compound  space group  system  theory  remark  result
W2S3Te  P3m1, #156  Cu_i^0 defect, 24 atoms per supercell  DFT (LDA)  -  calculated largest energy gap near the Fermi level 0.229 eV; calculated energy gap between occupied and unoccupied states 0.000 eV
YFePt4  P-6m2  -  DFT (r2SCAN)  -  average DOS within approximately ±0.4 eV of the Fermi level 0.786 states/eV per atom; spin polarization near the Fermi level -21.22 %; maximum local spin moment 3.213 Bohr magnetons
TaNbP2  Pmm2  (010) surface, 8.3 Å film  DFT-PBEsol  -  average DOS within approximately ±0.2 eV of the Fermi level 0.601 states/eV per atom
CsRbSnBr6  F-43m, #216  -  DFT-PBEsol  -  average electron effective mass 0.32 m_e
Cs2RbF3  Fmmm, #69  Se_F defect (next to 2 Cs and 4 Rb), biaxially strained by -1.2% in the (110) plane ({100} in cubic notation), substituted fraction 1/15  SevenNet-l3i5 (machine-learned potential)  -  substitutional energy 4.78 eV
ThCl4  I41/amd  (110) surface, 17.9 Å film  r2SCAN+rVV10  -  electron affinity χ 4.45 eV
LaSH  P4/nmm  -  DFT-PBE  -  formation energy -1.56 eV/atom
L10 AuAg (110)  P4/mmm, #123  film thickness 10.3 Å  LDA (VWN)  -  average DOS within approximately ±0.2 eV of the Fermi level 0.301 states/eV per atom
GeSiO4 (100)  Cmmm, #65  film thickness 15.3 Å  DFT-PBE  -  ionization energy 7.93 eV
YB2  -  (11-20) film, about 12 Å thick, with Hf for the outermost Y  DFT-PBEsol  -  average DOS within approximately ±0.2 eV of the Fermi level 0.454 states/eV per atom
NbSiC2 (11-20)  P6_3mc, #186  film thickness 4.8 Å  DFT (r2SCAN)  doubtful: it includes the strain energy of another functional's geometry  E_surf 1.81 J/m²
CoNi2Si6 (100)  I4/mmm, #139  film thickness 7.6 Å  DFT-PBE  -  E_surf 1.36 J/m²